Computed values

formula	system	method	Wiberg bond order from Ti to the ligand's O on N	WBI of the Ti–N bond to the ligand's amino group	Ti–OH Wiberg bond index	lowest Ti–H2O bond order (Wiberg)	largest Ti–O(water) Wiberg bond index
aqueous [Ti(NH2O)(OH)(H2O)4]²⁺	distorted pentagonal bipyramidal, singlet, ligand bound by 1 O on N and 1 amine N; ligand, in any protonation state: hydroxylamine	ωB97M-V/SMD//B3LYP-D4 with no outer waters	0.84	0.53	1.16	0.32	0.38